At the r2SCAN meta-GGA level, the (110) surface of ZnS2 (space group Pa-3) (ending in S over Zn (out of Zn2S2) and S, from the bulk band edges) shows a CBM depth below vacuum of 3.8 eV. According to HSE06 hybrid DFT, a GaIn3O6(332) slab (space group Ia-3) (outermost layer 2 O (out of In4O8), subsurface O, half a layer of In2O2, 2 Ga, In2O (out of In2O2) and O, from the bulk band edges) has a CBM depth below vacuum of 4.5 eV. According to r2SCAN+U+rVV10, the (11-20) surface of rubidium nickel tribromide (RbNiBr3) (space group P6_3/mmc) (outermost layer half a layer of RbNiBr, subsurface Br, from the bulk band edges) has a CBM depth below vacuum of 3.3 eV. At the r2SCAN+rVV10 level, a Mg4SSe3(010) slab (space group Pmn2_1) (outermost layer Mg2Se2, subsurface Mg2SeS, from the bulk band edges) shows a CBM depth below vacuum of 3.2 eV. At the HSE06 hybrid DFT level, the (10-10) surface of nickel cyanamide (NiCN2) (space group P6_3/mmc) (outermost layer CN2, subsurface 2 Ni, from the bulk band edges) shows a CBM depth below vacuum of 3.3 eV. At the HSE06 hybrid DFT level, the (101) surface of InGaN2 (space group I-42d) (ending in half a plane of N over In, from the bulk band edges) shows a CBM depth below vacuum of 4.5 eV. According to r2SCAN+rVV10, the (010) surface of rubidium calcium tribromide (RbCaBr3) (space group Pnma) (outermost layer RbBr, subsurface Br, from the bulk band edges) has a CBM depth below vacuum of 0.9 eV. At the HSE06 hybrid DFT level, an Al2Cu2SSe3(001) slab (space group C2) (outermost layer Cu, subsurface Se, from the bulk band edges) shows a CBM depth below vacuum of 3.4 eV. At the r2SCAN meta-GGA level, a BaF4H2O2Te(100) slab (space group Pmn2_1) (outermost layer H, subsurface OF, from the bulk band edges) shows a CBM depth below vacuum of 1.8 eV. At the HSE06 hybrid DFT level, a BiGdO4(210) slab (space group P2_1/c) (outermost layer 2 O (out of 3 O), subsurface O, O, O, O (out of 3 O) and O, from the bulk band edges) shows a CBM depth below vacuum of 5.2 eV. At the r2SCAN meta-GGA level, the (010) surface of lead zirconium oxide (PbZrO3) (space group Cm) (outermost layer Pb2O2, subsurface O, from the bulk band edges) shows a CBM depth below vacuum of 2.3 eV. At the r2SCAN+rVV10 level, the (001) surface of tribarium diphosphide (Ba3P2) (space group I-42d) (outermost layer 2 Ba, subsurface 2 P, from the bulk band edges) shows a CBM depth below vacuum of 2.5 eV.